DFT results

Crystal & Case & Functional & Result \\
\hline
gaseous InH2(NMe3)⁺ & singlet, cation of: dihydrido(trimethylamine)indium & ωB97X-D3(BJ) & In–H distance (center to ligand) 1.682 Å; indium–nitrogen distance 2.245 Å; angle H-In-H 151 °; hydrogen–indium–nitrogen angle 104 ° \\
gaseous InH2(OSiMe3) & - & PBE0-D3(BJ) & interatomic distance between the central indium atom and the hydrogen atom of the ligand 1.706 Å; interatomic distance between the central indium atom and the oxygen atom of the ligand 1.986 Å; IAO atomic charge at the In center 0.86 e; net Bader charge on the In center 1.34 e \\